With PBE+D3(BJ), we obtain for Au3Cu2BiIn2Sn in P3m1 (remark: doubtful: the cell and its end members may not have kept one structure) a mixing energy relative to Au3Bi3In2Sn and Au3Cu3In2Sn in the P3m1 structure of 17.82 meV/atom.